{"formula": "RuPtGaAl", "sg": "#216", "xc": "MACE-MPA-0 (machine-learned potential)", "heat of formation [eV atom⁻¹]": -0.7}
{"formula": "MoPtSe4", "sg": "P-6m2", "xc": "rVV10", "heat of formation [eV atom⁻¹]": -0.2}